α-cristobalite SiO2(101) surface with 4.9 single silanol groups per nm², O atom (in C3NiO3; bonded to C; one of 3 alike) of the adsorbed product of the step Ni(CO)4 → Ni(CO)3* + CO, adsorbate coverage of 0.61 per nm² / r2SCAN ΔSCF on r2SCAN+rVV10 geometries (remark: its lab check passed, but had no case like this; the product may have lower forms) / EB(O 1s) (adsorbate-free surface E_vac = 0, calibrated to one experimental line) 539.21 eV / EB(O 1s) − EB(substrate O 1s) 1.24 eV / initial-state contribution to the substrate-referenced oxygen 1s binding-energy shift 1.63 eV / O 1s final-state shift vs. the substrate line -0.39 eV
non-crystalline In–Ga–Zn oxide with [In]:[Ga]:[Zn] = 3:1:1, In atom (bonded to 6 O at 2.11 to 2.30 Å), sample 5, generated by quenching, no defect introduced / HSE06 on r2SCAN geometries (remark: such values missed their lab check, which had only other elements; a learned potential made the glass) / ¹¹⁵In nuclear quadrupole coupling constant (C_Q) 170 MHz